Compound & Space group & Case & lab value & Method & Remark & Result \\
\hline
trigonal Cd$_2$Hg$_2$S$_3$Te & P3m1 & - & - & DFT (LDA) & - & enthalpy of formation -0.4 eV per atom \\
orthorhombic NbWO$_4$ & Cmmm & +3% biaxial strain in the (001) plane & - & LAK & - & near-Fermi-level density of states (DOS, window half-width ≈ 0.2 eV) 0.492 states/eV per atom \\
tetragonal Hf$_2$MnCo & I4mm & - & - & SevenNet-l3i5 (machine-learned potential) & - & compression modulus 169 GPa \\
VSnSe$_4$ & - & sheet & - & DFT-PBEsol & doubtful & spin polarisation near the Fermi level 50.59 %; maximum local spin moment 0.840 μB \\
β-InGaO$_3$ & - & +3% biaxial strain in the (001) plane & unstrained InGaO3 (β-Ga2O3 type, C2/m): band gap = 3.3 eV (approximate) & HSE06@PBE & - & computed bandgap energy 2.9 eV \\
orthorhombic SiGeO$_4$ & Cmmm & - & - & rigid-ion Morse (force field) & without LO-TO splitting & highest-frequency Γ mode without LO–TO splitting 1003 cm^-1 \\
orthorhombic SiO$_2$ & Pna2$_1$ & +3% uniaxial strain along [001] & - & MACE-MPA-0 (machine-learned potential) & - & energy relative to the unstrained structure 2.861 meV per atom; uniaxial normal stress (compression negative) 1.942 GPa \\
trigonal Pb$_3$HfZr$_2$Se$_9$ & P3m1 & at 1 GPa & - & optB88-vdW & - & computed bandgap energy 0.1 eV \\